DFT results

ordered Hf$_{0.5}$Zr$_{0.5}$PCl, ultrathin sheet by PBEsol -> calculated bandgap energy 1.94 eV
AuO$_2$ (space group Fmmm), under biaxial strain of +3% in the (001) plane, other dimensions fixed by r2SCAN+rVV10 -> nearest-neighbor distance averaged over all atoms 1.977 Å, min. O–1NN distance 1.977 Å, maximum first-shell bond length around oxygen 1.977 Å
Mo2S3Se (space group P3m1), +3% uniaxial strain along [1-100], other dimensions held by PBE+D3(BJ) -> nearest-neighbor distance averaged over all atoms 2.426 Å, min. S–1NN distance 2.402 Å, maximum first-shell bond length around sulfur 2.433 Å
Ba2TiSnO6 (space group P4/mmm), +3% biaxial strain in the (001) plane, other dimensions held by PBEsol0 -> calculated direct band gap 3.837 eV
In6AlP2As5 (space group Cm) by PBEsol -> E$_{form}$ -0.23 eV per atom
PdNi6Cu2Sn3 (space group P-3m1), -4.5% biaxial strain in the (0001) plane, other dimensions held by PBE -> density of states within about 0.4 eV of the Fermi energy 0.500 states/eV per atom
ordered Cd$_{1.5}$Mg$_{0.5}$SnO$_4$ (space group Pm), biaxial ε$_∥$ = +2%, (100) plane by PW91 -> average electron effective mass 0.17 m₀
KTiS$_2$ (space group R$\bar{3}$m) by PBE -> lattice constant a 3.659 Å, lattice parameter c 21.89 Å, density ρ 2.965 g/cm³, nearest-neighbor distance averaged over all atoms 2.666 Å
ordered Ta$_{0.5}$Nb$_{0.5}$Co$_3$ (space group Fm$\bar{3}$m) by MACE-MPA-0 (machine-learned potential) (remark: without LO-TO splitting) -> highest-frequency Γ mode without LO–TO splitting 261 cm⁻¹
KCuO (space group P4/mmm) by LDA (remark: doubtful: it includes the strain energy of another functional's geometry) -> E$_{form}$ -0.98 eV per atom
ordered Sc$_{0.8}$In$_{0.2}$N (space group R$\bar{3}$m), biaxial ε$_∥$ = +1%, (0001) plane by LDA -> harmonic average of the effective mass of holes over crystal directions 0.516 m₀, E$_{strain}$ 3.229 meV per atom, ⟨σ$_∥$⟩ (tension positive) 4.805 GPa
GeBi$_2$Te$_4$, ultrathin sheet, in-plane uniaxial ε = -0.8%, ⊥ shortest lattice translation by PW91 -> conduction band minimum below the vacuum level 3.97 eV
Ag3Cu3Bi2 (space group Pmm2), +3% biaxial strain in the (001) plane by PBEsol -> calculated bandgap energy 0.00 eV
D022 TiAl3 (space group I4/mmm), -1.5% biaxial strain in the (001) plane by MACE-MPA-0 (machine-learned potential) -> E$_{strain}$ 6.581 meV per atom, ⟨σ$_∥$⟩ (tension positive) -4.703 GPa
ordered Hf$_{0.5}$Ti$_{0.5}$VO$_4$ (space group P2) by r²SCAN (remark: doubtful: it includes the strain energy of another functional's geometry) -> E$_{form}$ -3.01 eV per atom
B$_2$NSb (space group R3m) by SevenNet-0 (machine-learned potential) (remark: doubtful: it relaxed to a cell whose proportions differ from the given one's by over 8%) -> average volume per atom 11.4 Å^3/atom